Calculated properties

When an O atom (bonded to 2 In and 2 Zn; 3.73 Å from the defect) at an O vacancy (charge +2; the missing O was bonded to 1 In, 1 Ga and 2 Zn; nearest metals Ga at 2.0 Å, Zn at 2.1 Å, Zn at 2.2 Å, In at 2.4 Å and Ga at 3.5 Å) in InGaZnO4 in the amorphous phase is calculated with HSE06 on r²SCAN geometries (remark: such values missed their lab check; a learned potential made the glass), the ¹⁷O quadrupole coupling C_Q (eQV_zz/h) is -2.30 MHz.